Simulation summary

When Ce$_{2}$Ni$_{7}$Al$_{3}$ (Cmmm, no. 65) is calculated with r2SCAN, the D$_{calc}$ is 7.37 g/cm³, the E$_{hull}$ (compound itself excluded from the hull) is 41 meV atom⁻¹, the cohesive energy E$_{c}$ is 4.75 eV per atom and the electronic density of states at the Fermi level N(E$_{F}$) is 0.96 per eV per atom. We ran r2SCAN+rVV10 on Hf3Zr2BSb3 (P63/mcm) and found that its D$_{calc}$ is 10.37 g/cm³, its E$_{hull}$ (compound itself excluded from the hull) is 0 meV atom⁻¹, its cohesive energy E$_{c}$ is 5.99 eV per atom and its electronic density of states at the Fermi level N(E$_{F}$) is 0.29 per eV per atom. When Lu(CN$_{2}$)F (Pmmm, no. 47) is calculated with r2SCAN, the D$_{calc}$ is 4.78 g/cm³, the E$_{hull}$ (compound itself excluded from the hull) is 43 meV atom⁻¹ and the cohesive energy E$_{c}$ is 6.28 eV per atom. When NaPrMn2O6 (Imm2) is calculated with r2SCAN, the D$_{calc}$ is 5.89 g/cm³ and the E$_{hull}$ (compound itself excluded from the hull) is 6 meV atom⁻¹. We ran r2SCAN+rVV10 on FrCuCl$_{3}$ (C222$_{1}$, no. 20) and found that its D$_{calc}$ is 4.88 g/cm³ and its E$_{hull}$ (compound itself excluded from the hull) is 20 meV atom⁻¹. When EuIn$_{2}$ (P6$_{3}$/mmc, no. 194) is calculated with PBE, the D$_{calc}$ is 7.38 g/cm³, the cohesive energy E$_{c}$ is 2.69 eV per atom and the electronic density of states at the Fermi level N(E$_{F}$) is 0.31 per eV per atom. We ran PBE on Cu$_{3}$TiSe$_{3}$I (R3m, no. 160) and found that its D$_{calc}$ is 5.07 g/cm³, its E$_{hull}$ (compound itself excluded from the hull) is -13 meV atom⁻¹ and its cohesive energy E$_{c}$ is 3.69 eV per atom. When CrNiAs (P$\bar{6}$2m, no. 189) is calculated with r2SCAN, the D$_{calc}$ is 7.62 g/cm³, the E$_{hull}$ (compound itself excluded from the hull) is -67 meV atom⁻¹, the cohesive energy E$_{c}$ is 4.01 eV per atom and the electronic density of states at the Fermi level N(E$_{F}$) is 0.26 per eV per atom. When FeIrF6 (R-3) is calculated with r2SCAN, the D$_{calc}$ is 6.08 g/cm³ and the cohesive energy E$_{c}$ is 4.21 eV per atom. When Ba$_{2}$Ru$_{3}$Zn$_{14}$ (R$\bar{3}$m, no. 166) is calculated with r2SCAN, the D$_{calc}$ is 7.50 g/cm³, the E$_{hull}$ (compound itself excluded from the hull) is 46 meV atom⁻¹, the cohesive energy E$_{c}$ is 2.46 eV per atom and the electronic density of states at the Fermi level N(E$_{F}$) is 0.43 per eV per atom. We ran r2SCAN on AgO (P4$_{2}$/mmc, no. 131) and found that its D$_{calc}$ is 7.08 g/cm³, its cohesive energy E$_{c}$ is 3.01 eV per atom and its electronic density of states at the Fermi level N(E$_{F}$) is 0.423 per eV per atom. When AgO (P21/c) is measured, the density is 7.483 g/cm³ (298 K). When ZnPdF$_{6}$ (R$\bar{3}$, no. 148) is calculated with r2SCAN+rVV10, the D$_{calc}$ is 5.08 g/cm³, the E$_{hull}$ (compound itself excluded from the hull) is -80 meV atom⁻¹ and the cohesive energy E$_{c}$ is 3.36 eV per atom. Experimentally, it has a density of 4.9 g/cm³ (LiSbF6 type, X-ray). When Ba2CsGdSe4 (Cmcm, No. 63) is calculated with r2SCAN+rVV10, the D$_{calc}$ is 5.09 g/cm³, the E$_{hull}$ (compound itself excluded from the hull) is 136 meV atom⁻¹ and the cohesive energy E$_{c}$ is 4.61 eV per atom. When CsNbCl6 (P63mc) is calculated with PBE, the D$_{calc}$ is 2.38 g/cm³ and the cohesive energy E$_{c}$ is 3.60 eV per atom. We ran r2SCAN+rVV10 on KC$_{3}$F (P$\bar{3}$m1, no. 164) and found that its D$_{calc}$ is 2.25 g/cm³, its E$_{hull}$ (compound itself excluded from the hull) is 77 meV atom⁻¹, its cohesive energy E$_{c}$ is 6.10 eV per atom and its electronic density of states at the Fermi level N(E$_{F}$) is 0.00 per eV per atom. We ran r2SCAN+U on Ba2FeMoO6 (I4/mmm, No. 139) and found that its D$_{calc}$ is 6.42 g/cm³. When PaBO4 (I41/amd) is calculated with r2SCAN, the D$_{calc}$ is 7.73 g/cm³ and the cohesive energy E$_{c}$ is 7.28 eV per atom. We ran PBE on ScNiAl (Cmcm, no. 63) and found that its D$_{calc}$ is 4.62 g/cm³, its E$_{hull}$ (compound itself excluded from the hull) is 20 meV atom⁻¹, its cohesive energy E$_{c}$ is 4.72 eV per atom and its electronic density of states at the Fermi level N(E$_{F}$) is 0.61 per eV per atom. We ran r2SCAN on TmMn$_{6}$Ga$_{6}$ (Amm2, no. 38) and found that its D$_{calc}$ is 7.45 g/cm³ and its electronic density of states at the Fermi level N(E$_{F}$) is 0.297 per eV per atom. We ran r2SCAN on Li$_{6}$NI$_{2}$Cl (I4/m, no. 87) and found that its D$_{calc}$ is 3.07 g/cm³, its E$_{hull}$ (compound itself excluded from the hull) is 16 meV atom⁻¹ and its cohesive energy E$_{c}$ is 2.96 eV per atom. We ran PBE on WCr$_{3}$B$_{4}$ (Imm2, no. 44) (without spin polarization) and found that its D$_{calc}$ is 8.90 g/cm³, its cohesive energy E$_{c}$ is 6.20 eV per atom and its electronic density of states at the Fermi level N(E$_{F}$) is 0.55 per eV per atom. We ran r2SCAN+U on BaCeF$_{6}$ (Cmme, no. 67) and found that its D$_{calc}$ is 4.86 g/cm³ and its E$_{hull}$ (compound itself excluded from the hull) is 9 meV atom⁻¹. In the lab, BaCeF6 (hexagonal) shows a density of 5.7 g/cm³ (experimental density). When EuFe$_{4}$Al$_{8}$ (I4/mmm, no. 139) is calculated with r2SCAN, the D$_{calc}$ is 5.06 g/cm³, the E$_{hull}$ (compound itself excluded from the hull) is -27 meV atom⁻¹, the cohesive energy E$_{c}$ is 4.13 eV per atom and the electronic density of states at the Fermi level N(E$_{F}$) is 0.57 per eV per atom. We ran r2SCAN on Ba6AsN3 (P63/m) and found that its D$_{calc}$ is 4.69 g/cm³ and its cohesive energy E$_{c}$ is 3.71 eV per atom. We ran r2SCAN+rVV10 on BaPtSn3 (I4mm) and found that its D$_{calc}$ is 8.55 g/cm³, its cohesive energy E$_{c}$ is 4.51 eV per atom and its electronic density of states at the Fermi level N(E$_{F}$) is 0.336 per eV per atom. When RbICl (I4/mmm, no. 139) is calculated with PBE, the D$_{calc}$ is 2.45 g/cm³ and the cohesive energy E$_{c}$ is 2.46 eV per atom. We ran r2SCAN+D4 on P$_{2}$OSF$_{4}$ (P2$_{1}$/m, no. 11) and found that its D$_{calc}$ is 2.16 g/cm³ and its E$_{hull}$ (compound itself excluded from the hull) is 52 meV atom⁻¹. We ran r2SCAN on Cu$_{3}$O$_{4}$ (P4/m, no. 83) and found that its D$_{calc}$ is 4.84 g/cm³ and its cohesive energy E$_{c}$ is 3.93 eV per atom. When BeP$_{2}$O$_{6}$ (I$\bar{4}$2m, no. 121) is calculated with PBE, the D$_{calc}$ is 1.92 g/cm³, the E$_{hull}$ (compound itself excluded from the hull) is -106 meV atom⁻¹ and the cohesive energy E$_{c}$ is 5.57 eV per atom. We ran r2SCAN+U on K$_{2}$MgCrF$_{6}$ (P4/mmm, no. 123) and found that its D$_{calc}$ is 3.28 g/cm³ and its E$_{hull}$ (compound itself excluded from the hull) is 37 meV atom⁻¹. When PtSeS (Pc, no. 7) is calculated with r2SCAN+rVV10, the D$_{calc}$ is 8.09 g/cm³, the E$_{hull}$ (compound itself excluded from the hull) is 104 meV atom⁻¹ and the cohesive energy E$_{c}$ is 4.31 eV per atom. We ran r2SCAN on SrHI (P4/nmm, no. 129) and found that its D$_{calc}$ is 4.36 g/cm³, its E$_{hull}$ (compound itself excluded from the hull) is -41 meV atom⁻¹ and its cohesive energy E$_{c}$ is 3.16 eV per atom. As measured, it has a density of 4.43 g/cm³ (PbClF type, 298 K).